HISS predicts that a Ge vacancy near the interface of pseudomorphic Si0.75Ge0.25 on Si(001) (7.6 Å into the Si0.75Ge0.25 from interface 1, at a site bonded to 2 Ge + 2 Si) (remark: one site in one model; the same calculation in HSE06 missed its lab check) has an effective correlation energy U (charge +1) of 0.20 eV and an effective correlation energy U (charge 0) of 0.50 eV.
HSE06 gives O_i defect in amorphous Ga-Zn oxide, cation ratio Ga:Zn = 5:1 (at a site where it rests at charge 0 as a peroxide ion, with O bonded to Ga at 1.89 Å, and O bonded to Ga at 1.93 Å, Ga at 1.96 Å) (remark: a learned potential made the glass; not checked against measurements, and a related check on crystals missed; a single hole may be bound too weakly; one site in one model) an effective correlation energy U of -1.17 eV.
DD-PBE0 predicts that interstitial O in amorphous In-Ga-Zn-O with an In:Ga:Zn atomic ratio of 2:1:2 (at a site where it rests at charge 0 as a peroxide ion, with O bonded to Zn at 2.10 Å, In at 2.20 Å, In at 2.21 Å, and O bonded to In at 2.28 Å, In at 2.41 Å, In at 2.51 Å) (remark: a learned potential made the glass; not checked against measurements, and a related check on crystals missed; a single hole may be bound too weakly; one site in one model) has an effective correlation energy U of -1.29 eV.
TASK gives oxygen vacancy near the Al$_2$O$_3$/GaN(0001) interface (interface 2, GaN (000$\bar{1}$) (N face)/amorphous Al$_2$O$_3$, d = 3.2 Å into the Al$_2$O$_3$, site bonded to 3 Al atoms) (remark: one site in one model; includes a wider rearrangement of the stack; not converged with the cell's size; a lower structure may be missing; the same calculation in HSE06 missed its lab check) an effective correlation energy U (charge +1) of 0.59 eV.